Simulation summary

O interstitial in amorphous InGaZnO4, E_F = E_CBM, μ_O = ½E(O2), peroxide site, bond lengths at q = 0: O(1)–Ga 1.91 Å, O(1)–In 2.63 Å, O(2)–In 2.17 and 2.24 Å by HSE06 (relaxed in HSE06) (remark: a learned potential made the glass; not checked against measurements, and a related check on crystals missed; one site in one model) => charged-state formation energy (q = 0) 0.71 eV
Au cluster with 6 atoms on Ru(0001), no chemical reaction with the support by PBEsol (remark: the same calculation in r2SCAN+rVV10 missed its lab check; a larger cell may hold a lower, longer shape) => energy of the heaped or upright form less the flat-lying form 0.49 eV
molybdenum in Im-3m, one phosphorus atom captured by a single vacancy, equilibrium vacancies, 1 bar P2, compound formation excluded by r²SCAN+rVV10 on rescaled r²SCAN geometries (remark: not checked against measurements; beyond the dilute limit, so only a formal value) => log10 of the equilibrium concentration of dissolved P in atoms per host atom at 100 °C 10.8, log10 of the equilibrium concentration of dissolved P in atoms per host atom at 400 °C 4.3, log10 of the equilibrium concentration of dissolved P in atoms per host atom at 800 °C 1.3
HfCl4 on the Si(100)-(2×1):H surface, one H on every dimer atom, molecular adsorption, coverage 0.85 nm⁻² by CCSD(T)-corrected RPA+rSE//r²SCAN+rVV10 (remark: not checked against measurements) => E_slab+ads − E_slab − E_ads,free -0.51 eV
(101)-oriented alpha-cristobalite SiO2 with 4.9 Q3 Si-OH surface sites per nm², band of the Si-O stretch of OH bonded to Si (mixed with the motion of the slab's own bonds; the higher in wavenumber of 2 such; one mode per cell) at the reacting site after the step O-H* + Hf(MeCp)2Me(OMe) → O-Hf(MeCp)2(OMe)* + CH4, A_cell = 1.6 nm² by PBEsol (remark: the product may have lower forms) => average length of the stretching bonds 1.610 Å
PH2 adsorbed on Ni-terminated δ-Ni2Si(100) (axes b < a < c) by rev-vdW-DF2 (remark: this method missed its lab check) => ΔE_form (ref. PH3(g) and H2(g)) -1.66 eV
m-hafnia, N interstitial, overall spin moment 0 μB when the defect charge is +1, 1 μB when it is 0, metastable arrangement when it is 0 by DD-r²SCAN (remark: depends on the cell's size) => total mass-weighted distortion ΔQ (+1/0) 2.31 amu^½ Å, maximum ionic displacement between the +1 and 0 charge states 0.20 Å
an O vacancy in amorphous In-Ga oxide (In:Ga = 2:1), 180-atom sample no. 8 by HSE06 + transition-state theory with r²SCAN prefactors (remark: a learned potential made the glass; not checked against measurements; the highest saddle's energy is only estimated) => defect diffusivity at 100 °C in charge state +2, as log10(D in cm²/s) -17.5, defect diffusivity at 200 °C in charge state +2, as log10(D in cm²/s) -14.1, defect diffusivity at 300 °C in charge state +2, as log10(D in cm²/s) -11.9, defect diffusivity at 400 °C in charge state +2, as log10(D in cm²/s) -10.4
bilayer of α-In2Se3-type In2S3 (fourfold side down) on α-In2Se3-type In2S3 (fourfold side up) midway between AcBbA BcCaB and AcBbA CaAbC stacking, site order bottom to top, uppercase = anion, E_ext = D/ε0 along +z (up), fixed ions by LDA (remark: not checked against measurements) => energy relative to AcBbA BcCaB stacking at 2 V/nm 20.64 meV per unit cell
CO* on Rh(111), lateral cell area: 1.01 nm² by optB88-vdW//rev-vdW-DF2 (remark: lies above a mixture of thinner and denser layers in rev-vdW-DF2) => ΔE_ads per adsorbate (mean, 13.9 nm^-2, negative = exothermic) -1.53 eV
isolated neutral P–Bi diatomic system, lowest-energy state found, with respect to the isolated atoms by scalar-relativistic MP2 (remark: not checked against measurements; lacks spin-orbit coupling, which matters here) => pair potential V(r) at r = 1.6 Å 10.57 eV, pair potential V(r) at r = 1.8 Å 1.788 eV, pair potential V(r) at r = 2 Å -1.936 eV, pair potential V(r) at r = 2.2 Å -3.159 eV